DFT results

crystal, symmetry, functional, elongation of the crystal's equilibrium form, equilibrium morphology flatness, area fraction of the dominant facet family in the Wulff shape [%], mean surface energy of the equilibrium morphology [J m⁻²], E_form (5 nm NP) [eV per atom], equilibrium crystal shape (ECS) sphericity Ψ
Y3MnCo8, R3m, r2SCAN, 1, 1.07, 21, 1.636, 0.089, 0.96
Ga3PdSr, Cmcm, r2SCAN, 1, 1.032, 31, 0.97, -0.505, 0.95